DFT-r2SCAN predicts that the monoclinic calcium bismuth oxide CaBi₄O₉ (11-1) surface (space group P2/c) has a surface energy of 0.59 J/m².
DFT-r2SCAN gives the hexagonal Ca-Ni-Zn compound CaNi₂Zn₃ (10-10) surface (space group P6/mmm) (spin polarization neglected) a surface energy of 1.29 J/m².
r²SCAN+U gives the monoclinic neodymium copper oxide Nd₄Cu₂O₇ (101) surface (space group C2/m) a surface energy of 0.91 J/m².
DFT-r2SCAN gives the cubic Rh-Ir-In compound RhIrIn₂ (331) surface (space group Fm-3m) a surface energy of 1.34 J/m².
DFT-r2SCAN predicts that the (211) surface of tetragonal BaH(OH) (space group P4/nmm) has a surface energy of 0.44 J/m².
r²SCAN+rVV10 predicts that the (131) surface of Sr2Y3Te6 (space group C2/m) has a surface energy of 0.49 J/m².
DFT-r2SCAN gives the (11-20) surface of hexagonal scandium aluminate (ScAlO₃) (space group P6₃cm) a surface energy of 1.23 J/m².
DFT-r2SCAN gives the (10-14) surface of rhombohedral magnesium zirconate (MgZrO₃) (space group R3c) a surface energy of 1.75 J/m².
DFT-r2SCAN gives the orthorhombic titanium tungsten boride TiWB₂ (113) surface (space group Amm2) a surface energy of 3.69 J/m².
r²SCAN+rVV10 gives the monoclinic cesium titanium selenide Cs₂TiSe₄ (001) surface (space group C2/m) a surface energy of 0.23 J/m².
r²SCAN+rVV10 gives the (100) surface of TmMoO4F (space group P21/c) a surface energy of 0.76 J/m².
DFT-r2SCAN predicts that the rhombohedral Fe-Co compound FeCo (01-15) surface (space group R-3m) has a surface energy of 2.48 J/m².
r²SCAN+rVV10 gives the rhombohedral GaC₃NH₁₂ (31-42) surface (space group R3m) a surface energy of 0.16 J/m².
DFT-r2SCAN gives the (101) surface of tetragonal dinickel boride (Ni₂B) (space group I4/mcm) (spin polarization neglected) a surface energy of 2.51 J/m².
DFT-r2SCAN gives the cubic La-Y-Al compound LaYAl₄ (111) surface (space group F-43m) a surface energy of 1.23 J/m².
DFT-r2SCAN predicts that the monoclinic Ag₂Al₂TeS₃ (11-1) surface (space group C2) has a surface energy of 0.45 J/m².
r²SCAN+rVV10 predicts that the orthorhombic lead indium telluride PbIn₂Te₄ (021) surface (space group Cccm) has a surface energy of 0.31 J/m².
r²SCAN+U gives the orthorhombic BeGeN₂ (110) surface (space group Pna2₁) (remark: may be polar) a surface energy of 2.24 J/m².
DFT-r2SCAN gives the orthorhombic Zr-Rh compound Zr₃Rh₅ (111) surface (space group Cmcm) a surface energy of 1.99 J/m².
DFT-PBEsol predicts that the orthorhombic calcium nickel silicide Ca₃Ni₄Si₄ (114) surface (space group Immm) (spin polarization neglected) has a surface energy of 1.25 J/m².
DFT-r2SCAN predicts that the cubic Y-Pd-Al compound Y₁₂Pd₆Al (321) surface (space group Im-3) has a surface energy of 1.14 J/m².
r²SCAN+rVV10 gives the zinc-blende gallium bismuthide (210) surface a surface energy of 0.61 J/m².
DFT-r2SCAN predicts that the orthorhombic Ca-Ni-Al compound CaNi₂Al (001) surface (space group Pmma) (spin polarization neglected) has a surface energy of 0.68 J/m².
DFT-r2SCAN gives the (102) surface of tetragonal lanthanum copper oxysulfide (LaCuOS) (space group P4/nmm) a surface energy of 0.65 J/m².
DFT-r2SCAN predicts that the orthorhombic barium cadmium oxide BaCdO₂ (102) surface (space group Pnma) has a surface energy of 0.83 J/m².
DFT-r2SCAN predicts that the (110) surface of cubic platinum digermanide (PtGe₂) (space group Fm-3m) has a surface energy of 0.78 J/m².
DFT-r2SCAN predicts that the (0001) surface of ScVNi2Sn2 (space group R3m) (no spin) (remark: may be polar) has a surface energy of 1.53 J/m².
r²SCAN+rVV10 predicts that the rhombohedral Ca-Y-In compound CaY₃In₄ (10-10) surface (space group R-3m) has a surface energy of 1.11 J/m².
r²SCAN+rVV10 predicts that the monoclinic SbS₂ (001) surface (space group C2/m) has a surface energy of 0.21 J/m².
r²SCAN+rVV10 predicts that the cubic Co-Ni compound Co₃Ni₁₃ (211) surface (space group Im-3m) has a surface energy of 2.84 J/m².
DFT-r2SCAN gives the tetragonal scandium magnesium silicide Sc₂MgSi₂ (211) surface (space group P4/mbm) a surface energy of 1.44 J/m².
DFT-r2SCAN predicts that the rhombohedral indium oxide (01-12) surface has a surface energy of 1.32 J/m².